First-principles data

When orthorhombic Al₃In₂P₅(100) (space group Imm2, #44) (6.0 Å film) is calculated with PBE, the IP is 5.44 eV. When a sheet of monoclinic ZrHfS₄ (space group C2/m, #12) (1 layer) is calculated with rev-vdW-DF2, the IP is 6.54 eV. We ran PBE+D3(BJ) on a sheet of rhombohedral Bi₂SSeTe (space group R3m, #160) (1 layer) (remark: doubtful) and found that its IP is 5.90 eV. When the (010) surface of Bi3SbSeTe5 (space group Cm) (6.5 Å film) is calculated with LAK (remark: doubtful: the cells may differ in a second way, such as a distortion that only some of them made, so their differences needn't come from the stated change), the IP is 4.63 eV. We ran PBE on the (010) surface of InGaN2 (space group Pmc21) (5.8 Å film) and found that its IP is 5.22 eV. When a neutral selenium vacancy (site 2 of 4) in a sheet of BiSb₃Se₄Te₂ (20-atom cell) is calculated with HSE06@PBE, the IP is 4.87 eV. When a (11-20) film of KO₃Br (about 12 Å thick, with Se for the outermost O) is calculated with PBE0@PBE, the IP is 6.95 eV. When a sheet of monoclinic Ga₄Se₃S (space group Cm, #8) (4 layers) is calculated with rVV10 (remark: doubtful), the IP is 5.22 eV. When rhombohedral AlInPSb(112̄0) (space group R3m, #160) (10.5 Å film) is calculated with rev-vdW-DF2, the IP is 4.86 eV. When a sheet of BiSbSeTe2 is calculated with revTPSS (remark: doubtful), the IP is 5.64 eV. We ran PBE on trigonal Al₂SrSi₂(112̄0) (space group P3̄m1, #164) (8.4 Å film) and found that its IP is 3.65 eV. We ran PBE on the (001) surface of MnMoO4 (space group P2/c) (4.7 Å film) (remark: not the ground state) and found that its IP is 4.99 eV. When rhombohedral Mg₂AsI(112̄0) (space group R3m, #160) (6.6 Å film) is calculated with LDA (remark: doubtful: the cell's symmetry or starting geometry may have kept it from a lower structure), the IP is 5.11 eV. When the (110) surface of Na2LiGaAs2 (space group Cmce) (13.9 Å film) is calculated with PBE+D3, the IP is 3.89 eV. When a sheet of Cr₂I₃Br₃ is calculated with MS2 (remark: doubtful), the IP is 6.57 eV. When a sheet of rhombohedral GaS (space group R3̄m, #166) (2 layers) is calculated with HSE06@PBE, the IP is 6.44 eV. Measurements on GaS (P63/mmc) find an ionisation energy of 6.5 eV.